DFT results

r2SCAN with spin–orbit coupling + Boltzmann transport with a constant mean free path run on Heusler Ni2ZnGe, relaxed using the r2SCAN functional (remark: the same calculation in r2SCAN missed its lab check) finished: single-band carrier concentration at 295 K from the absolute value of the mean R_H = 12.4 ×10²² cm⁻³, Hall mobility at 295 K normalized to a 1 nm mean free path = 0.699 cm²/Vs
PBE0-D3(BJ)//ωB97X-D3(BJ) run on gaseous Ru(OAc)2, name: bis(acetato)ruthenium (remark: the singlet is spin-contaminated, so the true gap is probably about twice this) finished: E_el(S = 0) − E_el(S = 1) = 0.37 eV
r2SCAN-D4//ωB97X-D3(BJ) run on gas-phase dissociation Mo(SiMe3)F5 → Mo(SiMe3)F4 + F (remark: not checked against measurements; the neutral has a lower form) finished: bond dissociation energy D_0 = 3.98 eV
a collision-limit estimate on PBE0-D3(BJ) run on gas-phase reaction Pd(MeCp)2 → Pd(MeCp) + MeCp (remark: not checked against measurements; a ground state's spin is unsure) finished: log₁₀ of the upper-bound high-pressure-limit rate coefficient in s⁻¹ at 200 °C = -6.0, log₁₀ of the upper-bound high-pressure-limit rate coefficient in s⁻¹ at 300 °C = -1.4, log₁₀ of the upper-bound high-pressure-limit rate coefficient in s⁻¹ at 400 °C = 1.8
GGA-PBEsol run on low-cristobalite SiO2(101) (NH2 coverage: 4.9 nm⁻²), band of the N-C stretch of CH2 bonded to C and N (mixed with the N-C stretch of CH3 bonded to N; skeletal bend at Hf bonded to five N; 2 modes per cell) at the reacting site after the step N-H* + Hf(NEtMe)4 → N-Hf(NEtMe)3* + HNEtMe, 1.6 nm² surface cell (remark: not checked against measurements; one of several forms of this termination; the product may have lower forms) finished: IR intensity per cell from the dynamic dipole normal to the surface = 28 km/mol
ωB97M-V/C-PCM//B3LYP-D4 run on HF2⁻ attack on the H-rich nitride or polysilazane model cluster SiH(NH2)2-NHSiH3 in water with rupture of the Si–N bond, 3 additional explicit water molecules, 1 M etchant, associative mechanism (remark: this method missed its lab check; the change with temperature is unreliable; probably overstates the barrier, as another protonated group would leave first; ωB97M-V's Si-N barriers are far below those from measured etch rates) finished: base-10 logarithm of the per-bond Eyring rate in s⁻¹ at 80 °C and an etchant concentration of 1 mol L⁻¹ = 3.0
rev-vdW-DF2 run on dissociation of adsorbed CHNH into adsorbed HCN and H on the Al/Ir-terminated IrAl(110) surface (remark: not checked against measurements) finished: reaction energy with each species adsorbed separately = 0.28 eV
GGA-PBEsol run on ZrIn2 (#141), relaxed using the r2SCAN functional finished: ρ₀λ product along a (constant mean free path approximation) = 20.0 ×10⁻¹⁶ Ω m², ρλ along the c axis at constant λ = 30.2 ×10⁻¹⁶ Ω m², ratio λ/⟨σ⟩ of mean free path to direction-averaged conductivity (constant λ) = 22.6 ×10⁻¹⁶ Ω m²